Computed values

rev-vdW-DF2//r²SCAN+rVV10 gives the etch step (*O)3Si(OH) + H2O(g) → (*O)2Si(OH)2 + *OH (H2O breaking the Si-O back bond, with a neighbouring group of the surface as the proton's relay) on α-cristobalite SiO₂(101) with 4.9 NH₂ per 100 Å² (cell area 1.63 nm²) (remark: not checked against measurements; the surface is metastable, as it has a lower form) a binding energy of the reactant to the surface (negative if bound) of -0.51 eV, an energy of reaction (infinitely separated reactants to product) of 0.04 eV and a ΔEr for the best of the sites examined (separated reactants to product) of -0.05 eV. rev-vdW-DF2//r²SCAN+rVV10 predicts that the etch step (*Ge)SiBr3 + HF(g) → *GeH + SiBr3F(g) (HF breaking the last Si-Ge back bond) on Ge(111):H (1 H per top Ge) (cell area 1.25 nm²) (remark: not checked against measurements) has a binding energy of the reactant to the surface (negative if bound) of -0.20 eV, an energy of the separated products relative to the separated reactants of -0.51 eV, an energy of the adsorbed products relative to the separated reactants of -0.79 eV and an E_des of the gaseous product of 0.28 eV.